With r²SCAN, we obtain for Pt_Sc^{0} (11-fold site) in Sc6PtTe2 (P31m) (27-site supercell) a D(E) averaged from about 0.4 eV below to about 0.4 eV above E_F of 0.858 states/eV per atom.

Calculations on the CrNbCN(11-20) surface (R3m) (t_film = 6.1 Å) with HSE (remark: doubtful: it includes the strain energy of another functional's geometry) yield a γ_surf of 3.69 J m⁻².

Calculations on SrPt2CuSi2 (P-3m1) with mBEEF yield a D(E) averaged from about 0.2 eV below to about 0.2 eV above E_F of 0.333 states/eV per atom.

Calculations on Mg2Cd3STe4 (Cm) with GGA-PBEsol yield a volume of 31.5 Å³/atom.

Calculations on the (110) surface of Nb4WMo5 (P4/mmm) (4.5 Å film) with r²SCAN yield an average nearest-neighbor distance of 2.606 Å, a vertical distance between the film's topmost and bottommost nuclei of 2.160 Å and a minimum interatomic distance of 2.535 Å.

With PET-OMat-S (machine-learned potential), we obtain for As_Ge (site 1 of 3) in Rh5Ge7 (I4mm) (site fraction 1/21) a ΔE_sub of 0.03 eV.

Calculations on WTiO4 (I4_1md) with GGA-PBEsol yield an elastic stiffness coefficient c33 of 355.0 GPa, an elastic stiffness coefficient c44 of 106.7 GPa, a Hill-averaged Poisson ratio of 0.320, an aggregate compressional wave velocity V_P of 7.164 km/s, an aggregate shear-wave velocity V_S of 3.686 km/s and a Debye temperature from elastic constants of 556.2 K.

Calculations on the (010) surface of CuVO3 (Cm) (9.4 Å film) with r²SCAN (remark: doubtful: it includes the strain energy of another functional's geometry) yield a γ_surf of 0.93 J m⁻².

Calculations on alpha-PbO2-type GeO2 (Pbcn) with r²SCAN yield a ΔE_f of -1.83 eV/atom. In experiments on GeO2 (hexagonal, P3121), the formation enthalpy is -132.58 kcal/mol (298 K, fluorine bomb calorimetry).

Calculations on F_B in W2B (I4/mcm) (site fraction 1/8) with PET-MAD-S 1.6 (machine-learned potential) yield a ΔE_sub of 3.20 eV.

With PBEsol+DMFT, we obtain for Ta_Nb in NbCo5 (F-43m) (site fraction 1/4) a largest long-lived d-shell local moment in the paramagnetic state of 1.369 Bohr magnetons and an instantaneous d-shell moment (maximum over sites) of 1.780 Bohr magnetons.

Calculations on CaPtAl2 (R3m) with r²SCAN yield a D(E) averaged from about 0.4 eV below to about 0.4 eV above E_F of 0.378 states/eV per atom.

Calculations on Hf3Ti2TaN6 (C2/m) with HSE yield a theoretical energy gap of 0.00 eV.

Calculations on the ZrCo4P2(001) surface (P4_2/mnm) (t_film = 8.7 Å) with PET-OMat-S (machine-learned potential) yield a γ_surf of 2.24 J m⁻².

Calculations on Ga substituting for Cd (site 1 of 2) in Mg2CdZnO4 (Pm) (1 in 4) with r²SCAN yield a lattice parameter a of 5.745 Å, a cell length b of 3.328 Å, a lattice constant c of 10.60 Å, an average distance from the dopant site to its 4 nearest neighbors of 1.881 Å and a relative change in volume per atom of -1.566 %.

With r²SCAN, we obtain for a (010)-cut slab of TiCoAl4 (thickness ≈ 10 Å, indices referred to the ordered cell, Pt substituted for the outermost Al) a workfunction of 4.58 eV.